- a-InGaZnO₄, 11 O atoms (those within 4 Å of the defect) at an O vacancy (charge 0; the missing O was bonded to 2 In and 2 Ga; nearest metals In at 1.6 Å, Ga at 2.0 Å, Ga at 2.4 Å, In at 2.6 Å and Zn at 2.9 Å): r2SCAN (remark: not checked against measurements; a learned potential made the glass) mean initial-state ΔEB(O 1s) relative to the same atoms with no defect 0.13 eV
- amorphous mixed oxide of indium, gallium and zinc in the atomic proportions 2:2:1, 10 non-hydroxyl O atoms (those within 4 Å of the defect) at interstitial H (charge -1; as a hydroxyl; nearest metals Zn at 2.6 Å, In at 2.7 Å, In at 2.8 Å, In at 3.0 Å and Ga at 3.2 Å): r2SCAN (remark: not checked against measurements; a learned potential made the glass; metals trap two of the electrons, and in HSE06 such forms are almost never as stable as charge +1; includes a lasting rearrangement of the glass; without the cell's charged background, about 0.2 eV higher per unit of positive charge) mean initial-state ΔEB(O 1s) relative to the same atoms with no defect -0.30 eV
- amorphous In-Ga oxide (In:Ga = 1:2), 12 O atoms (those within 4 Å of the defect) at an O vacancy holding one H (charge +1; as H on metal; the missing O was bonded to 4 Ga; nearest metals Ga at 1.8 Å, Ga at 2.0 Å, Ga at 2.2 Å, Ga at 2.2 Å and Ga at 3.3 Å): r2SCAN (remark: not checked against measurements; a learned potential made the glass; without the cell's charged background, about 0.2 eV higher per unit of positive charge) mean initial-state ΔEB(O 1s) relative to the same atoms with no defect 0.20 eV
- amorphous mixed oxide of indium, gallium and zinc in the atomic proportions 5:1:6, 10 O atoms (those within 4 Å of the defect) at interstitial H (charge -1; as H on metal; nearest metals Ga at 1.6 Å, Ga at 2.4 Å, Zn at 2.4 Å, Zn at 2.9 Å and In at 3.2 Å): r2SCAN (remark: not checked against measurements; a learned potential made the glass; usually not the lowest form at this charge; without the cell's charged background, about 0.2 eV higher per unit of positive charge) mean initial-state ΔEB(O 1s) relative to the same atoms with no defect -0.10 eV